Simulation summary

Within r²SCAN, the (010) surface of BiTaO4 (Pnna) is found to have an ionization energy of 5.59 eV.